1. TiMoAlN (P63mc), W substituting for Mo, 1 in 8: DFT (PBEsol) density of states within about 0.4 eV of the Fermi energy 0.578 states/eV per atom
2. AuCuIn(001) surface (I4/mmm), film thickness 13.6 Å: PET-MAD-S 1.6 (machine-learned potential) E_surf 0.7 J/m^2
3. Cs2Pt3Te4 (Fmmm): HSEsol calculated lowest direct band-gap energy E_dir 1.995 eV
4. In5AlPSb5 (P1), neutral phosphorus on the antimony site (PSb) (site 2 of 5), 36-atom host supercell, chemical potentials taken from the elemental phases: DFT (PBEsol) formation energy -0.1 eV
5. LaCeIr2Ga6 (Amm2): SCAN density of states within about 0.4 eV of the Fermi energy 1.128 states/eV per atom
6. La2Pd4As3P (P-4m2): BEEF-vdW density of states within about 0.4 eV of the Fermi energy 0.404 states/eV per atom
7. SrMg2Y (P4/mmm), (110) surface, 11.1 Å film: TASK work function 3.0 eV
8. Ga3BP4 (Pmm2): DFT (PBEsol) B0 98 GPa
9. ThRh4B4 (P42/nmc), Gd substituting for Th, 1 in 4: DFT (PBEsol) density of states within about 0.4 eV of the Fermi energy 0.423 states/eV per atom, spin polarization near the Fermi level -0.66 %, net spin magnetisation per cell 7.031 μ_B, largest on-site spin moment 6.931 μ_B
10. Ce2N2Se (P-3m1): HSE12 calculated Eg 2.3 eV
11. Ti3Pt2NiGe3 (P3m1): DFT (PBEsol) hole effective mass mh* harmonically averaged over directions 0.828 m0, GH 69.45 GPa, Hill-averaged Young's modulus 182.5 GPa, elastic stiffness coefficient c11 262.1 GPa, elastic stiffness coefficient c12 118.3 GPa
12. B11 TiAg (P4/nmm), Ni substituting for Ag, 25% Ni: DFT (r2SCAN) density of states within about 0.4 eV of the Fermi energy 0.583 states/eV per atom
13. WGe2 (I4/mmm), Mn substituting for Ge, 1 in 18: DFT (PBEsol) density of states within about 0.4 eV of the Fermi energy 0.315 states/eV per atom, spin polarization near the Fermi level 12.99 %, net spin magnetisation per cell 3.51 μ_B, largest on-site spin moment 3.265 μ_B
14. Ni2As (Fm-3m), Fe substituting for Ni, 1 in 16: mBEEF (remark: doubtful: the cells may be in different spin or electronic states, so their differences needn't come from the stated change) density of states within about 0.4 eV of the Fermi energy 0.630 states/eV per atom
15. MgLaZnIn2 (I-4m2), neutral In vacancy, 25-atom cell: DFT (PBEsol) density of states within about 0.4 eV of the Fermi energy 0.498 states/eV per atom
16. LaY4 (R-3m): r2SCAN+SOC density of states within about 0.2 eV of the Fermi energy 1.526 states/eV per atom